Simulation summary

Sc3RuSi3 in C2/m
functional: r²SCAN
bulk elastic modulus: 122 GPa